When SiH2Cl* → SiHCl* + H* on the Si-terminated Mo3Si(110) surface is calculated with rev-vdW-DF2, the Si-H distance in the transition state (breaking bond) is 2.25 Å, the magnitude of the transition state's imaginary frequency (rigid slab) is 460 cm-1, the net Bader charge on the adsorbate in the transition state is -0.43 e and the zero-point correction to the forward barrier is -0.07 eV.

We ran hybrid DFT (HSE06) on wurtzite AlN with Sc on 25% of the cation sites (stress-free, one quasi-random Al36Sc12N48 cell) and found that its lattice constant a is 3.222 Å and its lattice constant c is 4.995 Å.